DFT (PBE) gives MoSTe (R3m) (at 1 GPa) (remark: doubtful: the gap is so narrow that the bands may be inverted) a hole effective mass (harmonic mean over directions) of 0.808 m_e.

PW91 gives Al3GaN4 (P3m1) (+3% biaxial strain in the (0001) plane, other dimensions held) a hole effective mass (harmonic mean over directions) of 0.644 m_e, a strain energy of 27.05 meV per atom and an average in-plane stress (tensile positive) of 12.29 GPa.

revPBE gives O7Pb3Zr2 (I4/mmm) (at 6 GPa) a hole effective mass (harmonic mean over directions) of 0.555 m_e.

DFT (r2SCAN) gives Si2C3 (I-4m2) a hole effective mass (harmonic mean over directions) of 0.565 m_e.

GLLB-SC gives GaInSe2 (P3m1) a hole effective mass (harmonic mean over directions) of 0.301 m_e.

DFT (PBEsol) gives AlO8Si2Ta (I-4m2) (on the lattice of ScSi2TaO8) a hole effective mass (harmonic mean over directions) of 2.198 m_e.

PBE+D3(BJ) predicts that As2BrIO2 (P4mm) (remark: doubtful) has a hole effective mass (harmonic mean over directions) of 0.445 m_e.

DFT (PBEsol) gives antifluorite sodium monoxide (+1.5% shear strain between [001] and [110]) (remark: doubtful) a hole effective mass (harmonic mean over directions) of 1.421 m_e.

DFT (PBEsol) predicts that Sc2GaN3 (P-3m1) has a hole effective mass (harmonic mean over directions) of 0.683 m_e.

LAK gives a sheet of GaAlO3 a hole effective mass (harmonic mean over directions) of 4.872 m_e.

In the lab, ZnO (P63mc) shows a hole mass of 0.59 m_e (overall value). vdW-DF-cx predicts that BCT-zinc monoxide has a hole effective mass (harmonic mean over directions) of 0.447 m_e.

rev-vdW-DF2 predicts that BN (P-6m2) (+2% biaxial strain in the (0001) plane, other dimensions held) (remark: doubtful) has a hole effective mass (harmonic mean over directions) of 0.946 m_e.

mBJ gives O6ScSn2Ta (P4/mmm) a hole effective mass (harmonic mean over directions) of 0.521 m_e.

DFT (r2SCAN) gives Bi4Mg3Y2 (P-43m) a hole effective mass (harmonic mean over directions) of 0.347 m_e.

DFT (PBEsol) predicts that Cd2Al3GaS8 (C2) (+3% biaxial strain in the (010) plane) (remark: doubtful) has a hole effective mass (harmonic mean over directions) of 1.057 m_e.

PBE+D3(BJ) predicts that CaH8Mg3 (Immm) (at 3 GPa) has a hole effective mass (harmonic mean over directions) of 0.785 m_e.

DFT (PBE) gives Br2Cl3Cs2IPb2 (Pmm2) (+2% biaxial strain in the (001) plane) a hole effective mass (harmonic mean over directions) of 0.177 m_e.

DFT (PBEsol) predicts that a freestanding sheet of bismuth trisulfide (-1% biaxial strain in its plane) has a hole effective mass (harmonic mean over directions) of 0.867 m_e, a strain energy of 1.770 meV per atom and a mean in-plane 2D stress (positive = tensile) of -0.991 N/m.

revPBE gives Pb5STe4 (I4/mmm) a hole effective mass (harmonic mean over directions) of 0.131 m_e.

rev-vdW-DF2 predicts that AlB3N3P (Imm2) has a hole effective mass (harmonic mean over directions) of 0.555 m_e.

mBJ gives akimotoite (magnesium metasilicate) (-3% biaxial strain in the (0001) plane, other dimensions held) (remark: doubtful) a hole effective mass (harmonic mean over directions) of 3.760 m_e.

BLYP predicts that BiGaIn2S6 (R3) has a hole effective mass (harmonic mean over directions) of 0.765 m_e.

DFT (r2SCAN) gives GaIn3N4 (P-43m) (remark: doubtful: the gap is so narrow that the bands may be inverted) a hole effective mass (harmonic mean over directions) of 0.096 m_e.

DFT (PBEsol) gives STe4Zn5 (R3m) a hole effective mass (harmonic mean over directions) of 0.194 m_e.